First-principles data

PBEsol on HSE06 geometries gives a complex of a lutetium-for-hafnium substitution and a titanium-for-hafnium substitution in monoclinic HfO₂ (space group P2₁/c) (charge 0, spin 1/2, about C1 symmetry, nucleus: O with 1 Ti at 1.82 Å, 1 Hf at 2.19 Å and 1 Lu at 2.24 Å, 2.58 Å from the atom with the most spin) (remark: the sign means little, as η is near 1) an electric quadrupole interaction constant eQV_zz/h of O-17 of -2.03 MHz.